Computed values

HSE06 gives neutral tin on the gold site in rhombohedral Pd-Au-Sn compound Pd2AuSn4 [R-3m] (relative to the pure elements, supercell of 28 atoms) (remark: doubtful: it includes the strain energy of another functional's geometry) a formation energy E_f of 0.55 eV.